{"formula": "FrCsSe2", "sg": "P-62m", "xc": "r2SCAN", "mass per unit volume [g/cm^3]": 4.58, "energy above the lowest-energy combination of other phases [meV/atom]": -6}